DFT results

compound  symmetry  theory  theoretical bandgap [eV]
cotunnite-type magnesium dihydride  -  PBE  1.9
manganese(II) metasilicate clinopyroxene  -  r2SCAN+U+rVV10  3.2
WMoTe4  P-6m2  HSE06  1.2
thorium(IV) selenite  Pnnm  r2SCAN  5.1